First-principles data

Compound & Space group & Case & Functional & Near-Fermi-level density of states (DOS, window half-width ≈ 0.2 eV) [states/eV per atom] \\
\hline
Zn$_4$Sc$_5$La & P4/mmm, tetragonal & (1 0 1) surface, film thickness 9.8 Å & r2SCAN+SOC & 1.062 \\